Simulation summary

RPBE at r2SCAN's lattice predicts that a Sn vacancy complexed with the H interstitial in α-tin monoxide [P4/nmm, tetragonal] (q = -1, point group C1, approximately Cs) has a bond length H-O (at the defect) of 0.979 Å and a distance H···O (to the nearest acceptor that the defect's H faces) of 2.293 Å.
ωB97M-V/SMD//B3LYP-D4 with no outer waters predicts that [As(H₂SiO₄)(OH)₂]− in water (trigonal pyramidal, singlet, ligand bound by 1 O, protonated at O ×2; ligand, in any protonation state: silicate) has an intrinsic atomic orbital charge on As of 1.35 e, an intrinsic atomic orbital charge on the H2SiO4 ligand of -1.34 e, a mean intrinsic atomic orbital charge per hydroxide ligand of -0.51 e and an intrinsic atomic orbital charge on the most positive H of 0.412 e.
harmonic transition-state theory on optB88-vdW//rev-vdW-DF2 predicts that dissociation of adsorbed Ru(cyclo[C(CHCH₃)CHCHCHCH]) into Ru* and cyclo[C(CHCH₃)CHCHCHCH]* on Ru(101̄1) (remark: the same calculation in rev-vdW-DF2 missed its lab check on barriers; an adsorbate's ring lies on the surface, and has nearly left its metal) has a log10 of the forward rate constant in s⁻¹ (200 °C) of 9.4, a log10 of the forward rate constant in s⁻¹ (300 °C) of 10.0 and a log10 of the forward rate constant in s⁻¹ (400 °C) of 10.4.
binary-encounter-Bethe (BEB) theory on G0W0 levels//ωB97X-D3(BJ) predicts that gaseous HfI (name: hafnium monoiodide) (remark: not checked against measurements) has a total electron-impact ionization cross section at 8 eV of 0.591 Å², a total electron-impact ionization cross section at 10 eV of 1.82 Å², a total electron-impact ionization cross section at 12 eV of 3.63 Å², a total electron-impact ionization cross section at 15 eV of 6.21 Å², a total electron-impact ionization cross section at 20 eV of 9.03 Å² and a total electron-impact ionization cross section at 30 eV of 11.7 Å².
DFT-PBEsol predicts that vacancy-compensated Eu-doped Pca2₁ ZrO₂, Eu on 6.25% of cation sites and vacancies on 1.56% of O sites (zero stress, one Zr₃₀Eu₂O₆₃ special quasirandom structure (SQS)) (remark: not checked against measurements) has a Hill bulk modulus of 206 GPa and a Hill shear modulus of 92 GPa.
r2SCAN+rVV10 gives NiCp2 adsorbed on Ir(111), with a quarter layer of O in fcc hollows (2×2) (0.98 intact molecules per nm²) (remark: partly dissociated, with a bond stretched by over 18%) a deformation energy of the surface of 0.28 eV, a deformation energy of the adsorbate of 5.86 eV and an interaction energy of the deformed adsorbate and surface of -8.08 eV.
CCSD(T)//ωB97X-D3(BJ) gives the formation of the WBr₅⁺/Br⁻ ion pair in electron collisions with free WBr₆ molecules (remark: not checked against measurements; some of this molecule's thresholds have a large triples correction) a thermochemical threshold energy at 0 K of 6.30 eV.
HSE06 on r2SCAN geometries gives an O atom (bonded to 1 In and 2 Ga at 1.84 to 2.13 Å) in amorphous indium-gallium oxide (1:2 In:Ga) (quenched, defect-free, sample ID 5) (remark: such values missed their lab check; a learned potential made the glass) a quadrupole coupling C_Q of ¹⁷O of 5.69 MHz.
DFT-r2SCAN predicts that a P vacancy in zinc-blende gallium phosphide (μ_tot(q = +3) = 0 μB, μ_tot(q = +2) = 1 μB) (remark: one charge is never the lowest (negative U); one charge would lose its carrier to a band; this method missed its lab check) has a transition level above valence band (+3/+2) of -0.06 eV and a transition level below conduction band (+3/+2) of 1.91 eV.
PBEsol on r2SCAN geometries predicts that Mg in solid solution in zirconium nitride (ZrN) [Fm3̄m, cubic] (chemical potentials bounded by the elemental phases or spontaneous vacancy formation, competing compounds not considered) (remark: the same calculation in r2SCAN missed its lab check) has an equilibrium activation energy of diffusion by Zr vacancies, from its most stable site (Zr-rich) of 7.19 eV and an equilibrium activation energy of diffusion by Zr vacancies, from its most stable site (N-rich) of 4.22 eV.
DFT-HSE06 gives a Ga-vacancy complex in diamond-cubic germanium [Fd3̄m, cubic] (at the measured lattice, charge -2, spin 1/2, about Cs symmetry, nucleus: Ge with 4 Ge at 2.45 to 2.51 Å, 4.47 Å from the atom with the most spin, mean of 2 alike) (remark: probably depends on the cell's size; sensitive to the k-mesh; the isotropic part lacks core polarization) a principal ⁷³Ge hyperfine value (smallest in size) of -3.82 MHz, a principal ⁷³Ge hyperfine value (middle in size) of -3.87 MHz and a principal ⁷³Ge hyperfine value (largest in size) of -6.18 MHz.
DFT-r2SCAN gives an O atom (bonded to 4 In at 2.09 to 2.26 Å) in a-In₂O₃ (quenched, defect-free, sample ID 7) (remark: such values missed their lab check; a learned potential made the glass) a quadrupole coupling C_Q of ¹⁷O of 2.46 MHz and a field-gradient asymmetry η of 0.43.
r2SCAN+rVV10 predicts that a parallel-plate capacitor of wurtzite-type AlN(0001) with both Ni(001) plates grounded (8 cation planes thick, fcc Ni strained to fit the film, abrupt single-domain model, at the interface that the polarization points toward) (remark: not checked against measurements; the electrode is strained by up to 5.8%) has an areal density of contacts from the film's Al to the electrode's Ni of 25.2 per nm², a shortest length of contacts from the film's Al to the electrode's Ni of 2.41 Å and a mean length of contacts from the film's Al to the electrode's Ni of 2.63 Å.
r2SCAN+rVV10 gives Ir_3 cluster on the clean m-ZrO₂(1̄11) surface (most stable isomer not lying flat on the surface) a shortest Ir-Ir distance within the cluster of 2.31 Å, a shortest distance to a surface O atom of 2.07 Å, a net Bader charge on the cluster of -0.04 e, a net Hirshfeld spin moment on the cluster of 1.0 μB and an adhesion energy against the free cluster frozen in this shape (positive if bound) of 6.36 eV.
DFT-PBEsol gives the band of the Si-O stretch of OH bonded to Si (the higher in wavenumber of 2 such; one mode per cell) at the reacting site before the step O-H* + HfCl4 → O-HfCl3* + HCl on 4H-SiC(0001):OH (1 OH per top Si) (lateral cell size 1.0 nm²) (remark: not checked against measurements; an idealized termination; rough, from few k-points) an infrared intensity (per cell, summed over both in-plane directions) of 37 km/mol.
r2SCAN+rVV10 on rev-vdW-DF2 geometries predicts that an ordered monolayer of the carboxylic acid C3H6O2 (R-COOH → RCOO* + H*, R = ethyl, H* on a surface anion) on bare rutile TiO2(110) (remark: not checked against measurements; sensitive to the slab's thickness; a small difference, which magnifies errors; at one density or more, protons moved, so the layer isn't quite the equation's product) has a reaction energy per added molecule (on going from 2.61 to 3.49 per nm², negative if favourable) of -1.5 eV.